When the elementary step (CH$_3$)$_3$CNH$_2$* → CH$_3$C(CH$_2$)(CH$_3$)NH$_2$* + H* on CH$_2$CHCH$_2$-covered Rh(111) with 3.0 preadsorbed CH$_2$CHCH$_2$ per nm² (slab cell with a surface area of 1.01 nm²) is calculated with rev-vdW-DF2 (remark: this method missed its lab check on clean surfaces' barriers; any barrier to entering the layer is left out), the energy of the transition state relative to the gas-phase reactant is 0.13 eV. When SiCl$_3$OH* → SiCl$_3$* + OH* on tetragonal WSi$_2$(112) (Si-terminated) with 12.9 O/nm² preadsorbed (slab cell with a surface area of 1.24 nm²) is calculated with optB88-vdW//rev-vdW-DF2 (remark: the same calculation in rev-vdW-DF2 missed its lab check on clean surfaces' barriers; the surface itself rearranges; may include a further rebuilding of the surface; only an estimate, as no saddle converged), the energy of the transition state relative to the gas-phase reactant is 0.47 eV. We ran rev-vdW-DF2 on the reaction Ru(cod)(CO)3* → Ru(cod)(CO)2* + CO* on Ru(0001) precovered with 7.5 CO per nm² (1.59 nm² cell, cod: 1,5-cyclooctadiene) (remark: this method missed its lab check on clean surfaces' barriers) and found that its energy of the transition state relative to the gas-phase reactant is -3.49 eV. When the elementary step N$_2$H$_4$* → NH$_2$NH* + H* on CO-covered Mo(110) with 7.1 preadsorbed CO per nm² (slab cell with a surface area of 1.12 nm²) is calculated with optB88-vdW//rev-vdW-DF2 (remark: the same calculation in rev-vdW-DF2 missed its lab check on clean surfaces' barriers; any barrier to entering the layer is left out), the energy of the transition state relative to the gas-phase reactant is -1.31 eV. When the decomposition of Co(CO)$_3$(NO)* to Co(CO)$_3$* + NO* on the (110) face of CoAl terminated by both aluminum and cobalt and carrying 14.3 Al adatoms per square nanometer (slab cell with a surface area of 0.91 nm²) is calculated with optB88-vdW//rev-vdW-DF2 (remark: the same calculation in rev-vdW-DF2 missed its lab check on clean surfaces' barriers; the surface itself rearranges; only an estimate, as no saddle converged), the energy of the transition state relative to the gas-phase reactant is -2.73 eV. We ran r2SCAN+rVV10//rev-vdW-DF2 on the surface reaction CH$_3$OH_ads → CH$_2$OH_ads + H_ads on Ir(211) with 12.8 × 10¹⁴ cm⁻² of preadsorbed F (slab cell with a surface area of 1.09 nm²) (remark: the same calculation in rev-vdW-DF2 missed its lab check on clean surfaces' barriers; any barrier to entering the layer is left out) and found that its energy of the transition state relative to the gas-phase reactant is -0.95 eV. When SiHCl$_3$(a) → SiCl$_3$(a) + H(a) on Si-terminated NbSi$_2$(10$\bar{1}$2) predosed to a coverage of 5.2 I atoms/nm² (slab cell with a surface area of 1.53 nm²) is calculated with optB88-vdW//rev-vdW-DF2 (remark: the same calculation in rev-vdW-DF2 missed its lab check on clean surfaces' barriers), the energy of the transition state relative to the gas-phase reactant is 0.30 eV. We ran RPBE//rev-vdW-DF2 on the reaction Ni(Me-amd)2* → Ni(CH3NC(CH3)NCH2)(Me-amd)* + H* on Ni(111) (Me-amd: N,N'-dimethylacetamidinate) and found that its energy of the transition state relative to the gas-phase reactant is 1.04 eV.